GeSi2 (P-4m2), neutral V_Si (site 2 of 5), 48 atoms per supercell
functional: DFT (LDA)
theoretical occupied-unoccupied gap: 0.000 eV

Y8Sn5Bi (I-4), neutral V_Sn (site 2 of 2), 28 atoms per supercell
functional: DFT (r2SCAN)
DOS within ~0.4 eV of EF: 0.780 states/eV per atom

CoNi3Mn4 (Im-3m)
functional: DFT-PBEsol
R at 589 nm: 55.21 %
optical constant n at 589 nm: 3.344
absorption index k at 589 nm: 3.316
optical constant n at 193 nm: 0.963
absorption index k at 193 nm: 1.622

Mg2SiO4 (P-3m1), Be_Si, on 1 of 6 sublattice sites
functional: r²SCAN+D3(BJ)
theoretical width of the largest electronic gap close to EF: 5.179 eV
theoretical occupied-unoccupied gap: 0.000 eV
experiment: undoped Mg2SiO4 (forsterite, Pnma): band gap 8.8 eV (298 K, approximate value)

Mg3RhCu2 (P-3m1), (10-10) surface, 15.2 Å film
functional: BEEF-vdW
DOS within ~0.2 eV of EF: 0.405 states/eV per atom

InB2P2As (P3m1)
functional: DFT-PBEsol
θD from the mean sound velocity: 394.5 K

ordered AlP0.6As0.4 (C2), (1 0 0) surface, thickness t = 13.2 Å
functional: HLE17
valence band maximum below the vacuum level: 6.1 eV

HfPtSe2Te2 (P-3m1), I substituting for Te, 1 in 8
functional: BEEF-vdW
DOS within ~0.4 eV of EF: 0.353 states/eV per atom

InGaS2 (P21/m), (010) surface, 11.0 Å film
functional: rVV10
theoretical smallest valence-to-conduction band gap at the same k-point: 1.613 eV

Rb2NaTlF6 (Fm-3m), neutral Tl-on-Rb antisite, 40-atom cell, from the pure elements
functional: WC
remark: doubtful: it includes the strain energy of another functional's geometry
defect formation energy: 2.4 eV

Ba7Au2In2 (C2/m), neutral V_Ba (site 1 of 3), 33 atoms per supercell
functional: MS-PBEl
remark: doubtful: the average over energy may be far from the value at the Fermi level itself, and can even change the other way
DOS within ~0.4 eV of EF: 1.002 states/eV per atom

In2Ga4N5As (P3), neutral V_Ga (4-fold site), 36 atoms per supercell
functional: r²SCAN+D3(BJ)
net spin magnetization integrated over the cell: 3 μB
highest spin moment of any atom: 0.601 μB

In2Al2P3As (P3m1), (11-20) surface, thickness t = 4.0 Å
functional: sX-LDA
theoretical smallest valence-to-conduction band gap at the same k-point: 2.537 eV

WIrCo2, (010) film, about 9 Å thick ({10-10} on the underlying hexagonal axes), with Rh for the outermost Ir
functional: hybrid DFT (HSE06)
DOS within ~0.2 eV of EF: 0.424 states/eV per atom
spin polarization near EF: -20.36 %
highest spin moment of any atom: 1.819 μB

Ir3Rh3Co10 (C2)
functional: DFT (r2SCAN)
DOS within ~0.4 eV of EF: 0.892 states/eV per atom
spin polarization near EF: -46.77 %
highest spin moment of any atom: 2.162 μB
mixing energy relative to Rh3Co5 and Ir3Co5 in the I-4m2 structure: -1.666 meV atom⁻¹

W3Ag (Pm-3m)
functional: DFT (r2SCAN)
DOS within ~0.4 eV of EF: 0.539 states/eV per atom

Ga2Al2N3P (R3m), Hg_Al (3-fold site), on 1 of 8 sublattice sites
functional: hybrid DFT (HSE06)
substitution energy: 3.1 eV

Cs2NaFeH6 (P-3m1), (11-20) surface, thickness t = 6.2 Å
functional: HSEsol
net spin moment: 0.1 μ_B/atom

Pt3In (C2/m), neutral Pt vacancy (site 3 of 3), 32-atom cell, Pt-rich
functional: AM05
remark: doubtful: it includes the strain energy of another functional's geometry
defect formation energy: 1.2 eV

Cd2HgSSeTe (C2)
functional: DFT (r2SCAN)
mass per unit volume: 6.158 g/cm^3
average nearest-neighbor distance ⟨dNN⟩: 2.646 Å
unit-cell parameter a: 6.221 Å
b lattice parameter: 18.48 Å
unit cell dimension c: 6.231 Å
∠(a, c) of the conventional cell: 90.05 °

Fr2Na3Br5 (C2/m), (0 1 0) surface, thickness t = 7.0 Å
functional: rMS-RPBEl
valence band maximum below the vacuum level: 5.5 eV

Al3B2As5 (Imm2)
functional: DFT-PBEsol
frequency of the lowest Γ-point optical mode (negative values denote imaginary frequencies): 71.74 cm⁻¹

Mg3IrZn8 (P3m1), neutral Zn-on-Mg antisite (next to 3 Ir, 1 Mg and 12 Zn), 36-atom cell, from the pure elements
functional: DFT-PBEsol
defect formation energy: 0.9 eV

MnAg3Se4 (I-42m), (1 0 0) surface, thickness t = 14.6 Å
functional: AM05
DOS within ~0.2 eV of EF: 0.451 states/eV per atom
spin polarization near EF: 51.91 %
highest spin moment of any atom: 3.179 μB

Pt4Cu5 (I4/mmm), (0 0 1) surface, thickness t = 7.6 Å
functional: DFT (r2SCAN)
average nearest-neighbor distance ⟨dNN⟩: 2.551 Å
separation of the film's two opposite outermost atomic planes: 5.630 Å
closest atom–atom distance: 2.524 Å

YZnGa2 (P4/mmm), Ca_Y, on 1 of 8 sublattice sites
functional: r²SCAN+SOC
remark: doubtful: it includes the strain energy of another functional's geometry
substitution energy: 1.2 eV

K2NaYI6 (R3), S substituting for I (site 2 of 2), 1 in 18
functional: SOGGA
theoretical width of the largest electronic gap close to EF: 2.667 eV
theoretical occupied-unoccupied gap: 0.464 eV

ZrTa2 (P6_3/mmc)
functional: PET-MAD-S 1.6 (machine-learned potential)
Hill-averaged shear modulus GH: 76.95 GPa
Hill-averaged Young's modulus: 194.7 GPa
C11: 255.8 GPa
C12: 88.05 GPa
C13: 78.76 GPa
C33: 240.3 GPa

Hf3Ti2S10 (C2/m)
functional: PET-MAD-S 1.6+D3(BJ) (machine-learned potential)
remark: without LO-TO splitting
highest-frequency Γ mode without LO–TO splitting: 365 cm⁻¹

RuNi5Cu2 (Immm)
functional: DFT (r2SCAN)
V/N: 11 Å3/atom

TlGeVCl6 (P312), neutral Cl vacancy, 27-atom cell, from the pure elements
functional: hybrid DFT (HSE06)
remark: doubtful: it includes the strain energy of another functional's geometry
defect formation energy: 2.1 eV

TiMo2VS8 (P3m1), Sc_Mo (site 1 of 2), on 1 of 6 sublattice sites
functional: r²SCAN+D3(BJ)
substitution energy: -0.2 eV